Compound  Space group  System  Theory  Remark  Result  expt.
tetragonal In2GaAl2N5  I-4m2, #119  -  PBEsol  -  electron band mass 0.14 mₑ  -
monoclinic sodium hydrogen selenide  P21/m, #11  -  PET-OMAD-S (machine-learned potential)  -  B0 20 GPa  -
tetragonal GeSi3  P-4m2, #115  -  PET-MAD-S 1.6 (machine-learned potential)  -  average κL at 300 K 84.39 W/m·K; κL (⊥ c, 300 K) 90.50 W/m·K; c-axis lattice thermal conductivity at 300 K 72.17 W/m·K; average lattice thermal conductivity of the isotopically pure crystal at 300 K 94.27 W/m·K  Si0.75Ge0.25 (alloy, amorphous): thermal conductivity 0.76 W/(m K) (298 K, sputtered film, out-of-plane), thermal conductivity 0.76 W/(m K) (film, differential 3-omega)
tetragonal LaCuAl2Ga  I4mm, #107  -  PBEsol  -  frequency of the lowest Γ-point optical mode (negative values denote imaginary frequencies) 108.7 cm^-1  -
Ruddlesden-Popper Ba2RuO4  -  -  PBEsol  -  frequency of the lowest Γ-point optical mode (negative values denote imaginary frequencies) 96.25 cm^-1  -
orthorhombic Zr4CN3  Amm2, #38  -  PBEsol  without LO-TO splitting  top zone-centre optical mode 619 cm^-1  -
tetragonal WRhPtNi  I-4m2, #119  -  PBEsol+DMFT  -  largest screened d-shell local moment in the paramagnetic phase 0.089 μB; largest instantaneous d-shell moment m_inst 1.246 μB; mass enhancement m*/m 1.204  -
tetragonal ZrCuGe2  P4/nmm, #129  -  r2SCAN  -  room-temperature resistivity 23.9 uOhm cm  -
CdI2-type SiS2  P-3m1  +1% uniaxial strain along [11-20], other dimensions held  PET-OMat-S+D3(BJ) (machine-learned potential)  -  frequency of the lowest Γ-point optical mode (negative values denote imaginary frequencies) 228.0 cm^-1  -
Rb2Ra2S2O  Cm  -  PET-MAD-S 1.6 (machine-learned potential)  -  average volume per atom 38.1 Å3/atom  -
TiAs  P63/mmc  -  PBEsol+DMFT  -  largest screened d-shell local moment in the paramagnetic phase 0.104 μB; largest instantaneous d-shell moment m_inst 1.617 μB; mass enhancement m*/m 1.199  -
tetragonal AgGaI4  I-4, #82  at p = 3 GPa  r2SCAN+D3(BJ)-ATM  -  average volume per atom 33.5 Å3/atom  -